Computed values

Sc(H2PO4)(H2O)5²⁺ (aq), octahedral, singlet, ligand bound by 1 phosphoryl O, protonated at phosphoryl O ×2; ligand, in any protonation state: phosphate
functional: B3LYP-D4/C-PCM with 12 explicit outer waters
d_av(Sc–O_phosphoryl): 2.009 Å
mean Sc–O(water) bond distance: 2.147 Å
number of hydrogen bonds accepted from the solute by outer-shell water molecules: 11
number of solute–outer water hydrogen bonds with the solute as acceptor: 4